## monoclinic AlGaPSb [Cc, monoclinic]
LDA results
remark: doubtful: it includes the strain energy of another functional's geometry
formation energy referenced to the I-42d phases of Al2PSb and Ga2PSb: 3.986 meV atom⁻¹